First-principles data

transition-state theory on rev-vdW-DF2//r²SCAN+rVV10 run on OH-terminated amorphous HfO2 (6.7 OH nm⁻²), reaction [C6H5N]H* + Y(MeCp)3 → [C6H5N]Y(MeCp)2* + MeCpH (Y(MeCp)3 = tris(methylcyclopentadienyl)yttrium) at a full inhibitor layer of aniline (bound by aniline + OH* → C6H6N* + H2O; 4.2 per nm²), less one molecule per cell,, in-plane cell area 1.19 nm², pressure of the gas 10 Pa (remark: not checked against measurements; an unconfirmed saddle; one patch of a glass that a learned potential made; the separated products may be too high; with estimated vibrations) finished: log10 of the net turnover frequency in s⁻¹ at 150 °C, neglecting competing reactions = -20.5, log10 of the net turnover frequency in s⁻¹ at 250 °C, neglecting competing reactions = -17.2, log10 of the net turnover frequency in s⁻¹ at 350 °C, neglecting competing reactions = -15.0